Formula & Space group & Functional & Remark & Result \\
\hline
Nb$_6$Mo$_5$Pd & Immm & r²SCAN & - & elastic constant (C11) 329 GPa; elastic constant (C12) 139 GPa; elastic constant (C13) 189 GPa; elastic constant (C22) 381 GPa; elastic constant (C23) 139 GPa; elastic constant (C33) 332 GPa \\
Ca$_2$Pd(PO$_4$)$_2$ & C2/m & r²SCAN & elastically unstable & elastic constant (C46) 15.9 GPa \\
ordered SrTe$_{0.25}$Se$_{0.75}$ & P2/c & r2SCAN+rVV10 & - & elastic constant (C11) 79.6 GPa; elastic constant (C12) 21.8 GPa; elastic constant (C13) 29.6 GPa; elastic constant (C22) 79.3 GPa; elastic constant (C23) 29.8 GPa; elastic constant (C33) 71.6 GPa \\
SrMgO$_2$ & Pnma & r²SCAN & - & elastic constant (C11) 167 GPa; elastic constant (C12) 47.6 GPa; elastic constant (C13) -13.5 GPa; elastic constant (C22) 215 GPa; elastic constant (C23) 52.3 GPa; elastic constant (C33) 109 GPa \\
Sc$_2$Zr$_3$Ni$_2$ & C2/m & r²SCAN & - & elastic constant (C46) -10.8 GPa \\
LaCoCuAl5 & Imm2 & r²SCAN & - & elastic constant (C11) 183 GPa; elastic constant (C12) 66.3 GPa; elastic constant (C13) 41.8 GPa; elastic constant (C22) 184 GPa; elastic constant (C23) 72.1 GPa; elastic constant (C33) 158 GPa \\
Hf$_4$ZnAl & C2/m & r²SCAN & - & elastic constant (C46) 14.6 GPa \\
Zr$_6$MnFe$_5$ & Immm & r²SCAN & - & elastic constant (C44) 31.9 GPa; elastic constant (C55) 56.7 GPa; elastic constant (C66) 35.5 GPa \\
Sr$_2$Ca$_5$Sn$_3$N$_2$ & Cmmm & r²SCAN & - & elastic constant (C44) 32.3 GPa; elastic constant (C55) 48.2 GPa; elastic constant (C66) 38.4 GPa \\
Tl$_2$TeI$_6$ & P2$_1$/c & r2SCAN+rVV10 & - & elastic constant (C11) 21.5 GPa; elastic constant (C12) 13.2 GPa; elastic constant (C13) 13.1 GPa; elastic constant (C22) 18.9 GPa; elastic constant (C23) 15.8 GPa; elastic constant (C33) 24.8 GPa \\
C$_{18}$H$_8$N$_4$Se$_2$Te$_2$ & P-1 & r2SCAN+rVV10 & - & elastic constant (C45) -1.4 GPa; elastic constant (C46) 1.7 GPa; elastic constant (C56) 1.0 GPa \\
Er$_3$FeSi$_3$ & C2/m & r²SCAN & - & elastic constant (C44) 84.8 GPa; elastic constant (C55) 57.9 GPa; elastic constant (C66) 78.6 GPa; elastic constant (C15) -7.0 GPa; elastic constant (C25) 0.0 GPa; elastic constant (C35) 2.0 GPa \\
Sr$_3$ScBi$_3$ & C2/m & r2SCAN+rVV10 & - & elastic constant (C44) 12.9 GPa; elastic constant (C55) 15.9 GPa; elastic constant (C66) 8.3 GPa; elastic constant (C15) -2.6 GPa; elastic constant (C25) 2.7 GPa; elastic constant (C35) 3.0 GPa \\
C12H7ClFN3 & P-1 & r2SCAN+rVV10 & - & elastic constant (C24) 0.9 GPa; elastic constant (C25) -1.2 GPa; elastic constant (C26) 1.3 GPa; elastic constant (C34) -11.1 GPa; elastic constant (C35) 5.1 GPa; elastic constant (C36) -3.5 GPa \\
Ca$_2$Rh$_3$PdSn$_4$ & P-4m2 & r²SCAN & - & elastic constant (C11) 117 GPa; elastic constant (C12) 70.6 GPa; elastic constant (C13) 100 GPa; elastic constant (C33) 130 GPa; elastic constant (C44) 16.9 GPa; elastic constant (C66) 5.8 GPa \\
CaLa$_2$Sb$_2$ & P4/mbm & r2SCAN+rVV10 & - & elastic constant (C11) 93.4 GPa; elastic constant (C12) 26.7 GPa; elastic constant (C13) 36.4 GPa; elastic constant (C33) 105 GPa; elastic constant (C44) 39.4 GPa; elastic constant (C66) 35.4 GPa \\